Simulation summary

Task: estimate the r2SCAN result for Sr<sub>4</sub>Re<sub>7</sub>O<sub>28</sub>Cl in P2.
Answer: mass density 4.07 g/cm3, decomposition energy (negative if stable) 21 meV/atom and E<sub>coh</sub> per atom 5.72 eV atom⁻¹

Q: What does PBEsol give for AgCdAl8 in P3m1?
A: The mass density is 4.33 g/cm3 and the D(E<sub>F</sub>) is 0.38 per eV per atom.

Q: What does r²SCAN+rVV10 give for thallium arsenic selenide in R3m?
A: The mass density is 7.63 g/cm3, the decomposition energy (negative if stable) is -24 meV/atom and the E<sub>coh</sub> per atom is 2.97 eV atom⁻¹.
In experiments on it, the density is 7.83 g/cm³.

Task: estimate the r²SCAN+rVV10 result for Cs3AuCdH4 in I4/mcm.
Answer: mass density 4.59 g/cm3 and E<sub>coh</sub> per atom 2.08 eV atom⁻¹

Task: estimate the r2SCAN result for Pt<sub>2</sub>PdSi in I4/mcm.
Answer: mass density 14.86 g/cm3, decomposition energy (negative if stable) 80 meV/atom, E<sub>coh</sub> per atom 5.55 eV atom⁻¹ and D(E<sub>F</sub>) 0.19 per eV per atom

Q: What does PBEsol give for KYPt<sub>2</sub>As<sub>2</sub> in P6<sub>3</sub>/mmc?
A: The mass density is 8.11 g/cm3 and the D(E<sub>F</sub>) is 0.53 per eV per atom.

Q: What does r2SCAN give for LiLuHfTe<sub>4</sub> in P2/m?
A: The mass density is 6.90 g/cm3, the decomposition energy (negative if stable) is 23 meV/atom and the E<sub>coh</sub> per atom is 4.29 eV atom⁻¹.

Q: What does r²SCAN+D4 give for Se in P-3m1?
A: The mass density is 5.44 g/cm3.
Experimentally, Se (phase not stated) has a density of 4.79 g/cm³ (given as specific gravity).

Task: estimate the r²SCAN+rVV10 result for KV3Sb5 in P6/mmm.
Answer: mass density 5.73 g/cm3, decomposition energy (negative if stable) 25 meV/atom, E<sub>coh</sub> per atom 3.60 eV atom⁻¹ and D(E<sub>F</sub>) 0.32 per eV per atom

Q: What does r2SCAN give for Pd<sub>3</sub>PbH in Pm-3m?
A: The mass density is 12.51 g/cm3, the decomposition energy (negative if stable) is 25 meV/atom, the E<sub>coh</sub> per atom is 3.73 eV atom⁻¹ and the D(E<sub>F</sub>) is 0.61 per eV per atom.

Q: What does r2SCAN give for cubic bismuth trifluoride?
A: The mass density is 9.49 g/cm3, the decomposition energy (negative if stable) is 224 meV/atom and the E<sub>coh</sub> per atom is 3.62 eV atom⁻¹.
Measurements on BiF3 (Fm-3m) find a density of 8.3 g/cm³ (cubic, 298 K). Measurements on BiF3 (phase not stated) find a cohesive energy of 3.47 eV per atom (heats of formation).

Task: estimate the r²SCAN+rVV10 result for SrMgSn in Pnma.
Answer: mass density 4.37 g/cm3, decomposition energy (negative if stable) -76 meV/atom, E<sub>coh</sub> per atom 3.09 eV atom⁻¹ and D(E<sub>F</sub>) 0.02 per eV per atom

Q: What does r2SCAN give for CaRh<sub>2</sub>PtB<sub>2</sub> in Cmmm?
A: The mass density is 9.60 g/cm3, the decomposition energy (negative if stable) is 50 meV/atom, the E<sub>coh</sub> per atom is 5.83 eV atom⁻¹ and the D(E<sub>F</sub>) is 0.43 per eV per atom.

Q: What does r2SCAN give for SrZnOSe in P6<sub>3</sub>mc?
A: The mass density is 4.98 g/cm3, the decomposition energy (negative if stable) is 0 meV/atom and the E<sub>coh</sub> per atom is 4.16 eV atom⁻¹.

Q: What does r2SCAN give for potassium pyrosulfate in C2/c?
A: The mass density is 2.58 g/cm3, the decomposition energy (negative if stable) is -61 meV/atom and the E<sub>coh</sub> per atom is 4.31 eV atom⁻¹.
In the lab, it shows a density of 2.512 g/cm³ (298 K).

Task: estimate the r2SCAN result for Sc<sub>2</sub>B<sub>2</sub>S in P-6m2.
Answer: mass density 3.69 g/cm3, decomposition energy (negative if stable) 81 meV/atom, E<sub>coh</sub> per atom 5.99 eV atom⁻¹ and D(E<sub>F</sub>) 0.39 per eV per atom

Q: What does r²SCAN+rVV10 give for Nb<sub>2</sub>OS<sub>5</sub> in P-1?
A: The mass density is 4.11 g/cm3 and the E<sub>coh</sub> per atom is 5.11 eV atom⁻¹.

Task: estimate the r2SCAN result for SrSnSe<sub>2</sub> in R-3m.
Answer: mass density 5.12 g/cm3, decomposition energy (negative if stable) 74 meV/atom and E<sub>coh</sub> per atom 3.87 eV atom⁻¹

Q: What does r²SCAN+rVV10 give for Cd2SeBr2 in R-3m?
A: The mass density is 5.87 g/cm3, the decomposition energy (negative if stable) is 24 meV/atom and the E<sub>coh</sub> per atom is 2.56 eV atom⁻¹.

Task: estimate the r2SCAN result for Na<sub>3</sub>TmHg<sub>2</sub>Pb<sub>2</sub> in R-3m.
Answer: mass density 8.49 g/cm3 and D(E<sub>F</sub>) 0.494 per eV per atom

Task: estimate the r2SCAN result for ScIrSi in Pnma.
Answer: mass density 9.23 g/cm3, decomposition energy (negative if stable) -116 meV/atom, E<sub>coh</sub> per atom 6.51 eV atom⁻¹ and D(E<sub>F</sub>) 0.26 per eV per atom

Task: estimate the r2SCAN result for Ba3AgCuO5 in C2/c.
Answer: mass density 6.46 g/cm3, decomposition energy (negative if stable) 17 meV/atom and E<sub>coh</sub> per atom 4.68 eV atom⁻¹

Q: What does r2SCAN give for BaAgCu<sub>3</sub>Se<sub>3</sub> in Cmcm?
A: The mass density is 6.47 g/cm3, the decomposition energy (negative if stable) is 16 meV/atom and the E<sub>coh</sub> per atom is 3.72 eV atom⁻¹.

Task: estimate the PBEsol result for YTiO<sub>3</sub>Cl in C2/m.
Answer: mass density 4.17 g/cm3

Task: estimate the r2SCAN result for orthorhombic cesium perchlorate.
Answer: mass density 3.32 g/cm3, decomposition energy (negative if stable) 16 meV/atom and E<sub>coh</sub> per atom 2.98 eV atom⁻¹
In experiments on it, the density is 3.327 g/cm³ (orthorhombic, 277 K).

Task: estimate the r2SCAN result for Li<sub>2</sub>BeSi in R3m.
Answer: mass density 1.53 g/cm3 and E<sub>coh</sub> per atom 3.09 eV atom⁻¹

Q: What does r2SCAN give for LaLuCd<sub>2</sub>In<sub>2</sub> in P3m1?
A: The mass density is 8.17 g/cm3, the decomposition energy (negative if stable) is -8 meV/atom, the E<sub>coh</sub> per atom is 3.06 eV atom⁻¹ and the D(E<sub>F</sub>) is 0.16 per eV per atom.

Q: What does r2SCAN give for Ac<sub>4</sub>Rh<sub>3</sub> in I-43d?
A: The mass density is 9.98 g/cm3, the decomposition energy (negative if stable) is 20 meV/atom, the E<sub>coh</sub> per atom is 5.01 eV atom⁻¹ and the D(E<sub>F</sub>) is 0.67 per eV per atom.

Q: What does PBEsol give for KNb<sub>2</sub>O<sub>5</sub> in I4<sub>1</sub>/amd?
A: The mass density is 5.13 g/cm3 and the D(E<sub>F</sub>) is 0.13 per eV per atom.

Q: What does r2SCAN give for SrZn<sub>2</sub>Al<sub>2</sub> in I4/mmm?
A: The mass density is 4.45 g/cm3, the decomposition energy (negative if stable) is -33 meV/atom, the E<sub>coh</sub> per atom is 2.71 eV atom⁻¹ and the D(E<sub>F</sub>) is 0.34 per eV per atom.

Q: What does r2SCAN give for AgScIn<sub>2</sub>Br<sub>6</sub> in Fm-3m?
A: The mass density is 4.50 g/cm3, the decomposition energy (negative if stable) is 97 meV/atom and the E<sub>coh</sub> per atom is 3.10 eV atom⁻¹.

Q: What does r2SCAN give for YCo<sub>2</sub>SnC in Cmcm?
A: The mass density is 7.36 g/cm3, the decomposition energy (negative if stable) is 91 meV/atom, the E<sub>coh</sub> per atom is 5.15 eV atom⁻¹ and the D(E<sub>F</sub>) is 0.45 per eV per atom.